Computed values

We ran r2SCAN meta-GGA on Zr3IrPdAuZn3 (P-6) and found that its formation energy is -0.66 eV/atom.
We ran r²SCAN+rVV10 on C22H14F2 (P-1, no. 2) and found that its formation energy is -0.09 eV/atom.
We ran r²SCAN+rVV10 on C4H16Br6N2Sn (Pnnm, no. 58) and found that its formation energy is -0.42 eV/atom.
When YPt2In5 (Immm) is calculated with r2SCAN meta-GGA, the formation energy is -0.58 eV/atom.
We ran r2SCAN meta-GGA on La3Al3Si (Imm2, no. 44) and found that its formation energy is -0.57 eV/atom.
We ran r²SCAN+U on Sr2FeTaO6 (Fm-3m) and found that its formation energy is -3.02 eV/atom.
When Ba2YO4 (I4/mmm, no. 139) is calculated with r2SCAN meta-GGA, the formation energy is -2.91 eV/atom.
When Ba8Ag2Ga (C2/m, no. 12) is calculated with r2SCAN meta-GGA, the formation energy is -0.14 eV/atom.
When Fe2CoPt2 (C2/m, no. 12) is calculated with r2SCAN meta-GGA, the formation energy is -0.23 eV/atom.
When BaLaNiSe3 (Cmcm) is calculated with r²SCAN+rVV10, the formation energy is -1.78 eV/atom.
When TlHIBr (R3m, no. 160) is calculated with r²SCAN+rVV10, the formation energy is -0.40 eV/atom.
We ran r2SCAN meta-GGA on Y2ZnGe2 (P4/mbm, no. 127) and found that its formation energy is -0.79 eV/atom.
When Sc3Ru2Ga4 (C2/m, no. 12) is calculated with r2SCAN meta-GGA, the formation energy is -0.65 eV/atom.
We ran r2SCAN meta-GGA on half-Heusler HfRhBi and found that its formation energy is -0.74 eV/atom.
When La2GaSi3 (Imm2) is calculated with r2SCAN meta-GGA, the formation energy is -0.76 eV/atom.
When SeBr3Cl (Pmn21) is calculated with r²SCAN+rVV10, the formation energy is -0.20 eV/atom.
We ran r2SCAN meta-GGA on AuScO3 (Cmmm, no. 65) and found that its formation energy is -1.96 eV/atom.
When KNpH2F8 (P-1, no. 2) is calculated with r²SCAN+rVV10, the formation energy is -2.90 eV/atom.
When MnCu4Zn7 (P-1, no. 2) is calculated with r2SCAN meta-GGA, the formation energy is -0.07 eV/atom.
When La2WN3 (Immm, no. 71) is calculated with r2SCAN meta-GGA, the formation energy is -1.30 eV/atom.
We ran r²SCAN+rVV10 on Y8Bi3Te4Se (R-3m, no. 166) and found that its formation energy is -1.46 eV/atom.
We ran r2SCAN meta-GGA on CuTa2O6 (P4_2/mnm, no. 136) and found that its formation energy is -2.54 eV/atom.
When K3Gd(PO4)2 (P21/m) is calculated with r2SCAN meta-GGA, the formation energy is -2.81 eV/atom.
When ZrMn2SiC (Cmcm, no. 63) is calculated with r2SCAN meta-GGA, the formation energy is -0.48 eV/atom.
When HfWGa (Pmmn, no. 59) is calculated with r2SCAN meta-GGA, the formation energy is -0.32 eV/atom.
We ran r2SCAN meta-GGA on LuZnSn2 (P4/nmm, no. 129) and found that its formation energy is -0.38 eV/atom.
We ran r2SCAN meta-GGA on Ti3Sb (I4/mcm, no. 140) and found that its formation energy is -0.37 eV/atom.
We ran r2SCAN meta-GGA on Ba2Co5P4 (C2/m, no. 12) and found that its formation energy is -0.72 eV/atom.
We ran r2SCAN meta-GGA on Ru2TiGe (P4/mmm, no. 123) and found that its formation energy is -0.68 eV/atom.
When Tl3Bi2NpS6 (C2/m, no. 12) is calculated with r²SCAN+rVV10, the formation energy is -0.83 eV/atom.
When Mo2Rh3Zn (P4/mmm, no. 123) is calculated with r2SCAN meta-GGA, the formation energy is -0.29 eV/atom.
When C7H5FN2S (P2_1/c, no. 14) is calculated with r²SCAN+rVV10, the formation energy is -0.15 eV/atom.